{"compound": "amorphous In-Ga-O with In:Ga = 1:1", "system": "O atom (bonded to 4 In at 2.15 to 2.23 Å), defect-free, melt-quenched sample 3", "method": "r2SCAN with semicore states", "remark": "such values missed their lab check; a learned potential made the glass", "¹⁷O NMR quadrupolar coupling parameter C_Q [MHz]": -2.35}
{"compound": "amorphous In-Zn-O with In:Zn = 2:1", "system": "O atom (bonded to 2 In and 1 Zn at 1.92 to 2.07 Å), defect-free, melt-quenched sample 1", "method": "LAK on r2SCAN geometries", "remark": "such values missed their lab check; a learned potential made the glass", "¹⁷O NMR quadrupolar coupling parameter C_Q [MHz]": 5.01}
{"compound": "adsorbed HfCl4 on clean RuO2(110)", "system": "adsorbed without dissociation, 0.85/nm²", "method": "rev-vdW-DF2", "remark": "the same calculation in r2SCAN+rVV10 missed its lab check; partly dissociated, with a bond stretched by over 18%", "adsorption energy E_ads (negative = exothermic) [eV]": -3.06}
{"compound": "gaseous Si(SH)4", "system": "name: tetrakis(sulfanyl)silane", "method": "ωB97M-V//ωB97X-D3(BJ)", "S 3p character of the orbital vacated on vertical ionization [%]": 98, "RMS radius of the orbital vacated by vertical ionization [angstrom]": 2.2}
{"compound": "reaction Ru(EtCp)(dmpd)* + O* → Ru(EtCp)* + CH3C(CH2)CHC(CH3)CH2O* on Ru(0001)", "system": "dmpd: 2,4-dimethylpentadienyl", "method": "harmonic transition-state theory on RPBE//rev-vdW-DF2", "remark": "the path may rise further; a lower path, on which other bonds change too, may exist; only an estimate, as no saddle converged", "log10 of the reverse rate constant in s⁻¹ at 300 °C, per site at unit coverages": -8.0}
{"compound": "cubic GaAs", "system": "Co at the Ga position (Co(Ga))", "method": "r²SCAN", "number of unpaired spins in charge state 0": 2, "number of unpaired spins in charge state -1": 3, "local magnetic moment on the Co atom in charge state 0, within its PAW sphere [μB]": 1.98, "local magnetic moment on the Co atom in charge state -1, within its PAW sphere [μB]": 2.20}
{"compound": "bixbyite Y2O3", "system": "vacancy–vacancy complex (V(O)–V(O)), charge -1, spin 1/2, about C2 symmetry, nucleus: O with 4 Y at 2.22 to 2.30 Å, 4.54 Å from the atom with the most spin, mean of 2 alike", "method": "PBEsol on HSE06 geometries", "isotropic ¹⁷O HFCC [MHz]": -3.81, "anisotropic ¹⁷O hyperfine coupling constant b (A∥ = a + 2b) [MHz]": -1.32, "eQV_zz/h at the ¹⁷O nucleus [MHz]": -1.01, "N↑ − N↓ in the atom's Voronoi cell [electrons]": 0.028}
{"compound": "zincblende Ge0.5Si0.5", "space_group": "F-43m", "system": "Ca at the Si position (Ca(Si)), off-center calcium in the -2 charge state, ordered host model, no scattering by free electrons or holes", "method": "r2SCAN + T-matrix and Boltzmann transport", "remark": "this method missed its lab check on dopants that give free carriers; the real, disordered material conducts heat much less well", "threshold defect concentration (10% decrease in lattice thermal conductivity κ_lat, 300 K) [cm⁻³]": 8.1e+17, "threshold defect concentration (50% decrease in lattice thermal conductivity κ_lat, 300 K) [cm⁻³]": 1.7e+19}